{"compound": "Zr3Ru2IrGa3", "space_group": "P-62m, no. 189", "method": "r²SCAN", "Re(ε) at 633 nm": 12, "absorptive part ε2 of the complex permittivity for 633 nm light": 16}
{"compound": "Y2Cu4Zn5", "space_group": "Immm, no. 71", "method": "r²SCAN", "Re(ε) at 633 nm": -13, "absorptive part ε2 of the complex permittivity for 633 nm light": 15}
{"compound": "Ag3ZnGa", "space_group": "C2/m", "method": "r²SCAN", "Re(ε) at 633 nm": -16, "absorptive part ε2 of the complex permittivity for 633 nm light": 23}
{"compound": "YScAsSe", "space_group": "R3m, no. 160", "method": "r²SCAN", "Re(ε) at 633 nm": 5.1, "absorptive part ε2 of the complex permittivity for 633 nm light": 5.1}
{"compound": "Pd8PtZn2", "space_group": "C2/m, no. 12", "method": "r²SCAN", "Re(ε) at 633 nm": -13, "absorptive part ε2 of the complex permittivity for 633 nm light": 22}
{"compound": "Zr4As3", "space_group": "I-43d", "method": "r²SCAN", "Re(ε) at 633 nm": -2.9, "absorptive part ε2 of the complex permittivity for 633 nm light": 18}
{"compound": "AgZn8", "space_group": "I4/mmm, no. 139", "method": "r²SCAN", "Re(ε) at 633 nm": -34, "absorptive part ε2 of the complex permittivity for 633 nm light": 12}
{"compound": "Ba3PdAu", "space_group": "C2/m", "method": "r²SCAN", "Re(ε) at 633 nm": 0.35, "absorptive part ε2 of the complex permittivity for 633 nm light": 7.8}